DFT results

| Crystal | Space group | Functional | Result |
|---|---|---|---|
| Ag2SiTe3 | P21/c | PBEsol | bulk modulus 33 GPa |
| RuCo4Si5 | Cmmm | PBEsol | net magnetic moment 0.17 μB per atom |